crystal & space group & system & method & remark & substitution energy [eV] \\
\hline
Cd6S5Se & P1 & As substituting for S (site 2 of 3), 1 in 15 & HSE06 & doubtful: it includes the strain energy of another functional's geometry & 2.51 \\
BiMgRb & P4/nmm, tetragonal & Sb dopant on a Bi site (Sb_Bi), on 1 of 8 sublattice sites & r2SCAN+rVV10 & doubtful: it includes the strain energy of another functional's geometry & -0.32 \\
Al8C3N4 & R-3m & S substituting for N (site 2 of 2), 1 in 12 & HSE06 & doubtful: it includes the strain energy of another functional's geometry & 2.31 \\
Al2Pd & Fm-3m, cubic & Hg dopant on an Al site (Hg_Al), on 1 of 32 sublattice sites & r2SCAN+rVV10+SOC & doubtful: it includes the strain energy of another functional's geometry & 1.16 \\
ordered Mg0.625Cd0.375S & P-4, tetragonal & Cu dopant on a Cd site (Cu_Cd) (site 1 of 2), on 1 of 6 sublattice sites & PBEsol & - & 1.72 \\
Pd3S & Cmcm, orthorhombic & Mo dopant on a Pd site (Mo_Pd) (10-fold site), on 1 of 24 sublattice sites & r2SCAN & - & 0.73 \\
ordered Mg2Si0.25Ge0.75 & Pm-3m, cubic & Bi dopant on a Ge site (Bi_Ge), on 1 of 6 sublattice sites & HSE06 & - & 0.60 \\
Cu4HfSc5 & P4/mmm, tetragonal & Ta dopant on a Hf site (Ta_Hf), on 1 of 4 sublattice sites & BEEF-vdW & doubtful: it includes the strain energy of another functional's geometry & 0.36 \\
Hf5S3Se5Te2 & P3m1 & P substituting for Se (site 2 of 5), 1 in 15 & r2SCAN+SOC & doubtful: it includes the strain energy of another functional's geometry & 1.41 \\
Te2V3 & I4/mmm, tetragonal & S dopant on a Te site (S_Te), on 1 of 10 sublattice sites & rVV10 & - & -1.40 \\
RuSn2 & I4/mcm, tetragonal & Os dopant on a Ru site (Os_Ru), on 1 of 8 sublattice sites & PET-OMat-S (machine-learned potential) & - & 0.78 \\
AlGa4Rh & I4/mcm, tetragonal & Si dopant on an Al site (Si_Al), on 1 of 4 sublattice sites & MACE-MPA-0 (machine-learned potential) & - & 0.66 \\
Ge4NiPtZr2 & Pm, monoclinic & Sb dopant on a Ge site (Sb_Ge) (next to 2 Ni and 1 Pt), on 1 of 16 sublattice sites & HSE06 & doubtful: it includes the strain energy of another functional's geometry & 0.32 \\
Cd2SSe2Zn & Cmc21, orthorhombic & Ga dopant on a Zn site (Ga_Zn), on 1 of 6 sublattice sites & r2SCAN+D3(BJ) & doubtful: it includes the strain energy of another functional's geometry & 1.44 \\
ordered PtS0.2Se0.8Te & P3m1, trigonal & Br dopant on a Se site (Br_Se) (site 4 of 4), on 1 of 12 sublattice sites & HSE06+D3(BJ) & - & 0.63 \\
TiAl3-type InPd3 & I4/mmm, tetragonal & Pb dopant on a Pd site (Pb_Pd) (site 2 of 2), on 1 of 24 sublattice sites & r2SCAN & doubtful & 1.12 \\
roquesite (CuInS2) & - & I dopant on a S site (I_S), on 1 of 16 sublattice sites & r2SCAN & - & 1.81 \\
ordered InSe0.125S0.875 & Pm, monoclinic & P dopant on a S site (P_S) (site 1 of 7), on 1 of 14 sublattice sites & HSE06 & doubtful: it includes the strain energy of another functional's geometry & 2.42 \\
BaI2O6 & C2/c & S substituting for O (site 3 of 3), 1 in 24 & r2SCAN & - & 2.65 \\
CaCuO2 & P4/mmm, tetragonal & Nb dopant on a Ca site (Nb_Ca), on 1 of 8 sublattice sites & PBEsol & doubtful & 0.33 \\
Chevrel-phase Mo6Se8Sr & - & Cr dopant on a Mo site (Cr_Mo), on 1 of 12 sublattice sites & HSE06 & doubtful: it includes the strain energy of another functional's geometry & 1.26 \\
Mg2O3Zn & P42/mmc, tetragonal & Cd dopant on a Zn site (Cd_Zn), on 1 of 8 sublattice sites & PBEsol & - & 1.02 \\
Pt3Si5TiV & P3m1, trigonal & Ag dopant on a Pt site (Ag_Pt) (site 3 of 3), on 1 of 9 sublattice sites & r2SCAN+rVV10 & doubtful: it includes the strain energy of another functional's geometry & 2.67 \\
SC16 AsGa & - & P dopant on an As site (P_As), on 1 of 16 sublattice sites & PBEsol & - & -0.10 \\
Ir2LaSbSn & Cmme, orthorhombic & In dopant on a Sn site (In_Sn), on 1 of 6 sublattice sites & r2SCAN & - & 0.24 \\
Sn4Ge5Si7 & Cm & Pb substituting for Si (site 1 of 7), 1 in 14 & HSE06 & doubtful: it includes the strain energy of another functional's geometry & 0.88 \\
Ag3NO3Se & R3c, rhombohedral & Sn dopant on an Ag site (Sn_Ag), on 1 of 12 sublattice sites & r2SCAN+rVV10 & - & 0.25 \\
S2SeSn6Te3 & C2/m, monoclinic & Po dopant on a Te site (Po_Te) (site 2 of 2), on 1 of 9 sublattice sites & HSE06 & doubtful: it includes the strain energy of another functional's geometry & 0.32 \\
WO3 & P63/mcm & F substituting for O (next to 1 W), 1 in 18 & optB86b-vdW & doubtful: it includes the strain energy of another functional's geometry & -0.78 \\
Lu3Pd4 & R-3 & Cu substituting for Pd (site 2 of 3), 1 in 16 & BEEF-vdW & - & 1.26 \\
GaS & R-3m, rhombohedral & Ti dopant on a Ga site (Ti_Ga), on 1 of 14 sublattice sites & HSE06+D3(BJ) & doubtful: it includes the strain energy of another functional's geometry & 0.22 \\
Ca2CuLa & P4mm, tetragonal & Ag dopant on a Cu site (Ag_Cu), on 1 of 8 sublattice sites & PET-OMat-S (machine-learned potential) & - & -0.32 \\